Calculated properties

Formula & Space group & System & Theory & Result \\
\hline
NbRu3Ge2 & P4/mmm & (110) surface, 10.6 Å film & HSE06 hybrid DFT & work function Φ 4.47 eV \\
Mg2Au4AgAl & R-3m & neutral Mg vacancy, 32-atom cell & HSE06 hybrid DFT & DOS near E$_F$ (about ±0.4 eV) 0.217 states/eV per atom \\